Calculated properties

monoclinic Ca₂Hf₃O₈ (C2/m), +0.75% shear, axes [100] and [010] | DFT-PBEsol | energy difference ΔE with respect to the unstrained lattice 0.082 meV per atom | shear stress τ 0.253 GPa
monoclinic ZnHgO₂ (C2/c), (001) biaxial strain, ε = -3% | CHGNet 0.3.0 (machine-learned potential) | energy difference ΔE with respect to the unstrained lattice 8.044 meV per atom | mean in-plane normal stress in the tension-positive convention -2.956 GPa
tetragonal InGa₂Al₂As₅ (I4̄m2), +3% axial strain in the [110] direction | SevenNet-0 (machine-learned potential) | energy difference ΔE with respect to the unstrained lattice 3.558 meV per atom | tension-positive uniaxial stress 1.570 GPa
tetragonal MgAlIn₂ (I4̄m2), +3% biaxial strain parallel to (001), zero out-of-plane strain | TM (remark: doubtful) | energy difference ΔE with respect to the unstrained lattice 13.19 meV per atom
tetragonal PbGeTe₄ (I422), (001) biaxial strain, ε = +0.5% | MACE-MPA-0 (machine-learned potential) | energy difference ΔE with respect to the unstrained lattice 0.328 meV per atom | mean in-plane normal stress in the tension-positive convention 0.335 GPa
zincblende MgSe, (111) biaxial strain, ε = +2.4% | PBEsol+D3(BJ) | energy difference ΔE with respect to the unstrained lattice 7.340 meV per atom | mean in-plane normal stress in the tension-positive convention 1.930 GPa
trigonal Cd₆Zn₂SSe₇ (P3m1), (0001) biaxial strain, ε = +1.5% | BEEF-vdW | energy difference ΔE with respect to the unstrained lattice 2.542 meV per atom | mean in-plane normal stress in the tension-positive convention 1.118 GPa
GaAlP2 (R-3m), +3% biaxial strain in the (0001) plane | DFT (r2SCAN) | energy difference ΔE with respect to the unstrained lattice 20.53 meV per atom | mean in-plane normal stress in the tension-positive convention 5.077 GPa